DFT results

When Li2Zn3Ti6O16 [P21] is calculated with HSE06 (remark: with a line 84% as strong at 521 cm⁻¹), the position of the strongest IR peak (HSE06) is 542 cm-1. We ran r²SCAN on the (102) surface of chalcopyrite AgAlS2 [I-42d] and found that its specific surface energy is 0.6 J m-2.